DFT results

We ran rev-vdW-DF2 on the Ir(CH2CHCH2)(CO)2/Ir(100) adsorption system (remark: this method missed its lab check) and found that its formation energy relative to Ir(s), CH4(g), H2O(g) and H2(g) is 3.68 eV. We ran HISS on an O atom in an interstitial position near the boundary between monoclinic HfO2(001) and amorphous SiO2 (2.3 Å into the monoclinic HfO2 from interface 2, bonded to 3 Hf at charge 0, bonded to 3 Hf at charge -2, Fermi level at the VBM of monoclinic HfO2, against O2 molecules) (remark: one site in one model; the defect moves or rebonds away from this site; not checked against measurements) and found that its formation energy for a defect charge of 0 is 1.02 eV and its formation energy for a defect charge of -1 is 3.93 eV. When Zn substituting for Hf near the a-HfO2/a-In3GaZn2O8 interface (2.0 Å into the amorphous HfO2 from interface 1, at a site bonded to 8 O, Fermi level at the VBM of amorphous In3GaZn2O8, against hcp Zn and hcp Hf) is calculated with r2SCAN meta-GGA (remark: one site in one model; not converged with the cell's size; not checked against measurements), the formation energy for a defect charge of +2 is 8.34 eV. When In on Al's site near the interface of amorphous Al2O3 on amorphous InGa3Zn2O8 (0.1 Å into the amorphous InGa3Zn2O8 from interface 1, at a site bonded to 5 O, Fermi level at the VBM of amorphous InGa3Zn2O8, against tetragonal In and fcc Al) is calculated with r2SCAN meta-GGA (remark: one site in one model; not checked against measurements), the formation energy for a defect charge of 0 is 4.69 eV.